Formula	Symmetry	System	Method	Remark	Result
α-V2O5	Pmmn	H substituting for O (1-fold site), 10% H	r²SCAN+D3(BJ)-ATM	-	net spin moment of the cell 1 μB; largest spin moment on one atom 0.450 μB
delafossite CuInO2	R-3m	Au substituting for In, 1 in 7	LDA+U	-	net spin moment of the cell 2 μB; largest spin moment on one atom 0.745 μB
orthorhombic InYO₃	-	Hg incorporated on the In sublattice (HgIn), on 1 of 8 sublattice sites	r2SCAN	-	net spin moment of the cell 1 μB; largest spin moment on one atom 0.249 μB
NbCa₃N₃	Cmcm, orthorhombic	neutral missing Ca atom (VCa) (4-fold site), supercell of 28 atoms	HSE06	doubtful	net spin moment of the cell 0.000 μB